Computed values

- In-Zn-O in the amorphous phase (In:Zn at. ratio 1:5), In atom (neighbours O at 2.13, 2.13, 2.15, 2.19 and 2.20 Å; nearest metal Zn at 2.96 Å; 5.37 Å from the defect) at an O vacancy with one H 2.0 Å away (charge 0; as H on metal; the missing O was bonded to 4 Zn; the metals nearest to the vacant site are Zn at 1.9 Å, Zn at 1.9 Å, Zn at 2.3 Å, Zn at 2.4 Å and Zn at 3.4 Å): LAK on r²SCAN geometries (remark: a learned potential made the glass; it may ionize in a larger cell; this form is never the stable one in HSE06) net s spin on the atom (in its PAW sphere) 0.002 electrons, net p spin on the atom (in its PAW sphere) 0.001 electrons, net d spin on the atom (in its PAW sphere) 0.000 electrons
- (Zn, H) co-doped anatase TiO2 (1 Zn_Ti + 2 H_i in 16 f.u.), lowest arrangement found, stress-free, space group P1, the ideal anatase cell's axes a ≤ b, single domain at 0 K and fixed strain: PBEsol (remark: the same calculation in r2SCAN+rVV10 missed its lab check) permittivity between fields of ±1 MV/cm (along b) 62.7, polarization induced by 1 MV/cm (along b, in the stiffer sense) 5.14 μC/cm², energy density stored at 1 MV/cm (along b, in the stiffer sense) 2.49 J/cm³, polarization induced by 1 MV/cm (along b, in the softer sense) 5.79 μC/cm², energy density stored at 1 MV/cm (along b, in the softer sense) 2.87 J/cm³
- H2O attack on the Si-P bond of SiF3-PH2 (P-doped Si cluster model) in aqueous solution, leading to its cleavage, 3 further explicit waters, in pure water, associative path: PBE0-D3(BJ)/SMD//B3LYP-D4 (remark: this method missed its lab check) Gibbs energy of the product complex relative to the separated reactants (25 °C) -48.5 kJ/mol
- 4H-SiC in P63mc, carbon antisite on the silicon site next to fluorine at the carbon position, 4H polytype, charge -1, on the C site with 4 Si at 1.88 to 1.90 Å and the Si site with 4 C at 1.89 to 1.90 Å, atom: Si with 1 F at 1.62 Å and 3 C at 1.83 to 1.86 Å, 1.6 Å from the defect: r²SCAN ΔSCF (remark: such values missed their lab check; the frozen core may make Si's shifts 10 to 20% too large) core-level Si 2p binding-energy shift (relative to the same site in the perfect crystal) 0.40 eV, core-level Si 2p binding-energy shift (relative to the mean over Si's sites in the perfect crystal) 0.38 eV, initial-state part of the Si 2p shift (relative to the same site in the perfect crystal) 0.22 eV, final-state (screening) part of the Si 2p shift (relative to the same site in the perfect crystal) 0.18 eV
- SiOₓ (amorphous, x = 1.5, cell formula Si44O66), reaction Si-O + HCl → Si-Cl + H-O of one molecule with one Si-O bond, at one 1.63 Å bond picked as typical, with the attacked Si bonded to 3 O and 1 Si, and the leaving O to 2 Si at an angle of 146° to the bond: PBE0-D3(BJ) on r²SCAN+rVV10 geometries (remark: the same calculation in r2SCAN+rVV10 missed its lab check on reaction energies; the glass is a bond-switching model; the attacked bond doesn't fully break) reaction energy (from the free gas and the empty glass, negative if favourable) 1.13 eV
- rock-salt SrO with 1 Be for Sr in 16 formula units, stress-free, space group R3m: DD-PBE0 on r²SCAN+rVV10 geometries (remark: not checked against measurements) theoretical band gap 5.8 eV
- protonolysis reaction RuCl4 + CH3CH(CH3)OH → Ru(CH3CH(CH3)O)Cl3 + HCl in the gas phase: ωB97X-D3(BJ) Ru-O distance (new bond in the first product) 1.79 Å, Ru-O Mayer bond order (new bond in the first product) 1.06, Hirshfeld charge on the Ru in the first product 0.55 e, H-Cl distance (new bond in the second product) 1.28 Å, H-Cl Mayer bond order (new bond in the second product) 0.99
- hydroxylated α-Al2O3(0001), with 5.1 terminal OH and 5.1 bridging OH per nm², reaction O-H* + MgCp2 → O-Mg(C5H5)* + CpH (first ligand exchange), 1.37 nm² cell: transition-state theory on rev-vdW-DF2//r²SCAN+rVV10 (remark: r2SCAN+rVV10 missed its lab check on barriers; other bonds change too) log10 of the rate constant of crossing the barrier in s⁻¹ (from the adsorbed state, 100 °C) 6.0, log10 of the rate constant of crossing the barrier in s⁻¹ (from the adsorbed state, 200 °C) 7.3, log10 of the rate constant of crossing the barrier in s⁻¹ (from the adsorbed state, 300 °C) 8.2, log10 of the rate constant of crossing the barrier in s⁻¹ (from the adsorbed state, 400 °C) 8.9
- C-type Y2O3, germanium at the yttrium position next to germanium at the yttrium position, charge +1, spin 1/2, on the Y site with 6 O at a mean 2.28 Å and the Y site with 6 O at a mean 2.28 Å, about C1 symmetry, nucleus: O with 1 Ge at 1.85 Å and 3 Y at 2.36 to 2.47 Å, 1.85 Å from the atom with the most spin: HSE06 (remark: this charge is never the stable one) net p spin on the atom (in its PAW sphere) 0.046 electrons
- AlN(10-10) passivated with one NH2 group on every outermost Al and one H atom on every outermost N, band of the antisymmetric Al-N stretch of NH bonded to three Al (one mode per cell) at the reacting site after the step N-H* + Hf(NEtMe)4 → N-Hf(NEtMe)3* + HNEtMe, 0.9 nm² cell: rev-vdW-DF2 (remark: the product may have lower forms) harmonic wavenumber 669 cm-1
- the aqueous oxidation of the Ge-Ge bond of Ge(OH)2F-GeH3 (a cluster model of germanium) by HO2⁻, 3 further explicit waters, etchant at 1 mol/L, multistep oxidation: r²SCAN-D4/SMD//B3LYP-D4 (remark: this method missed its lab check; ωB97M-V's barriers for Ge and SiGe are far above those from measured etch rates) Gibbs energy barrier at 25 °C (largest rise from the reactants or any minimum reached first) 30.7 kJ/mol, log10 of the Eyring rate per bond in s⁻¹ (25 °C, 1 mol/L of etchant) 7.4
- oxidative attack of H2O2 on the Ga–Sb bond of the Ga(OH)2(H2O)–SbH2 cluster model of GaSb in water, 3 further explicit waters, etchant at 1 mol/L, multistep oxidation: r²SCAN-D4/SMD//B3LYP-D4 (remark: this method missed its lab check; B3LYP-D4 and ωB97M-V disagree, so the saddle may be misplaced; the metal has fewer neighbors than in many solids, so may react far more easily than its film; the metal may hold too few waters; ωB97M-V's barriers on metals are below measured ones) log10 of the Eyring rate per bond in s⁻¹ (25 °C, 1 mol/L of etchant) 2.7
- bare Rh(111), ordered monolayer of the phosphonic acid C10H6F17O3P (R-PO(OH)2 → RPO3* + H2, R = 1H,1H,2H,2H-perfluorodecyl), 3.22 molecules per nm², 2 per cell: optB88-vdW on rev-vdW-DF2 geometries (remark: not checked against measurements) reaction energy per molecule (from the uncoated surface and the gas, negative if favourable) -2.06 eV
- SiO2-on-silicon system with (111) substrate orientation, Si atom (bonded to 1 H at 1.47 Å and 3 O at 1.63 to 1.65 Å; 1.6 Å from the defect's centre; 2.6 Å into the amorphous SiO2 from the interface) at an O dangling bond (backed by one Si) (charge +1; 4.2 Å into the amorphous SiO2 from the interface) in a stack: HSE06 ΔSCF (remark: atoms' shifts narrowly missed their lab check; one small model of the interface; atoms move off their sites; the defect has rebonded away from its first site; the frozen core made Si's shifts 12% too large in test molecules; not converged with the cell's size) core-level Si 2p binding-energy shift (relative to the same atom without the defect) 1.68 eV
- single Fe adatom at a close-packed step on the Mo(110) surface: transition-state theory on r²SCAN+rVV10 (remark: this method missed its lab check on barriers; the slab's magnetism may be an artefact) rate per path of hopping along the step's foot (25 °C) 6300 s⁻¹, rate per path of hopping along the step's foot (100 °C) 350000 s⁻¹, rate per path of hopping along the step's foot (250 °C) 3.3e+07 s⁻¹, rate per path of hopping along the step's foot (400 °C) 4.2e+08 s⁻¹
- elementary step CH3CHCH2* → CH3CHCH* + H* on the Si-terminated (111) surface of CoSi2 at a preadsorbed Si coverage of 16.1 nm⁻², 1.12 nm² cell: rev-vdW-DF2 (remark: not checked against measurements) reaction energy (each species adsorbed separately) 0.33 eV